optB88-vdW//r²SCAN+rVV10 gives the reaction O-H* + MoCl5 → O-MoCl4* + HCl at a full inhibitor layer of acetic acid (bound by AcOH + OH* → C2H3O2* + H2O; 3.4 per nm²), less one molecule per cell, on a-SiO₂ (4.1 OH/nm²) (1.45 nm² cell) (remark: not checked against measurements; one patch of a glass that a learned potential made; the slab has a lower form) a transition-state energy (relative to the separated reactants) of 0.01 eV, an activation barrier (from the adsorbed state) of 1.15 eV, a shift of the transition-state energy by the inhibitor (inhibited less uninhibited surface, each at its best site) of 0.63 eV, a reaction energy (from the separated reactants to the adsorbed products) of -0.60 eV and a reaction energy (from the separated reactants to the separated products) of -0.33 eV.